Computed values

compound	system	functional	remark	(+2/+1) charge transition level above the VBM of amorphous InGaZnO4 [eV]	(+2/0) charge transition level above the VBM of amorphous InGaZnO4 [eV]
interstitial Zn near the a-SiO2/a-InGaZnO4 interface (model 2)	3.9 Å into the amorphous SiO2 from interface 2, bonded to 3 O at charge +2, unbonded at charge 0	HISS	one site in one model; one charge is only metastable; not converged with the cell's size; its depth differs with its charge; the same calculation in HSE06 missed its lab check	4.85	4.46